Formula; Space group; System; Method; IP [eV]
(11-20)-oriented ilmenite CdSnO3 surface; R-3; thickness t = 8.2 Å; r²SCAN; 7.14